Simulation summary

With GFN1-xTB (tight binding), we obtain for AlInP2 (P-4m2) a shear modulus (Hill average) of 28.43 GPa, a Young's modulus (Hill average) of 75.07 GPa, an energy of mixing from AlP and InP in the F-43m structure of -193.2 meV/atom, a Poisson's ratio (Hill average) of 0.320, a longitudinal speed of sound in a polycrystal of 5.496 km/s and a transverse speed of sound in a polycrystal of 2.826 km/s.
Calculations on the (010) titanium orthosilicate surface (Cmmm) (d_slab = 15.9 Å) with GGA-PBE yield an ionization energy of 7.52 eV.
With DFT-LDA, we obtain for a 2D slab of 4Hb-tantalum diselenide (P63/mmc) (1L) (remark: doubtful: it includes the strain energy of another functional's geometry) a formation energy of -0.75 eV/atom.
With PET-OMAD-S (machine-learned potential), we obtain for ordered PdTe1.25Se0.75 (R3) a bulk modulus of 84 GPa.
With GGA-PBEsol, we obtain for a neutral nitrogen vacancy defect (VN) in germanium nitride (I-43d) (N-rich environment, 28 atoms per supercell) (remark: doubtful) a formation energy of 2.58 eV.
With PET-OMat-S (machine-learned potential), we obtain for a neutral Se vacancy (site 2 of 4) in Cu2FeSSe2 (P3m1) (36-atom cell, from the pure elements) a formation energy of 0.93 eV.
Calculations on a neutral oxygen vacancy defect (VO) (next to 4 Y) in pyrochlore Y2Mn2O7 (cell size N_atoms = 44) with GGA-PBEsol (remark: doubtful: the moment doesn't fit the electron count, so bands are partly filled on this k-mesh) yield a net spin moment of the cell of 25.78 μB and a largest spin moment on one atom of 2.581 μB.
Calculations on GeSiN2O (Cm) with GGA-PBE yield a lattice constant a of 5.674 Å, a lattice constant b of 9.167 Å, a lattice constant c of 5.034 Å, a density of 3.671 g/cm³, a mean distance to the nearest neighbour of 1.721 Å and a β of the conventional cell of 90.52 °.
With PBE+D3(BJ), we obtain for a 2D slab of MoSeTe (P-3m1) (1L) (remark: doubtful) an ionization energy of 5.46 eV.
Calculations on tin incorporated on the aluminum sublattice (SnAl) (next to 8 Rh) in IrRh4Al5 (P4/m) (1/15 substitution) with GGA-PBEsol (remark: doubtful) yield a density of states within about 0.4 eV of the Fermi level of 0.350 states/eV per atom.
Calculations on the (11-20) HfZrCN surface (R3m) (d_slab = 9.7 Å) with GGA-PBE (remark: doubtful) yield a density of states within about 0.2 eV of the Fermi level of 0.356 states/eV per atom.
With revTPSS, we obtain for ordered In0.5Ga0.5Se (R3m) a mean electron effective mass of 0.09 m_e.
With GGA-PBEsol, we obtain for PtPdSe4 (P21/c) a shortest distance between two atoms of 2.400 Å.
Calculations on ordered MgSi0.25Ge0.75N2 (P1) with GGA-PBE yield a formation energy of -0.69 eV/atom.
With GGA-PBE, we obtain for the (10-10) delta2-molybdenum mononitride surface (d_slab = 10.0 Å) a density of states within about 0.2 eV of the Fermi level of 0.736 states/eV per atom.
Calculations on a neutral aluminum vacancy defect (VAl) in ScGa2AlO6 (R3) (cell size N_atoms = 40) with GGA-PBE yield a mean outward shift of the defect site's first shell of neighbours of 0.232 Å and a largest shift of a host atom of 0.267 Å.